Computed values

HSE06 gives triclinic Hf3Zr4GeO16 (P1, triclinic) a net magnetic moment μ of 0.00 μ_B/atom.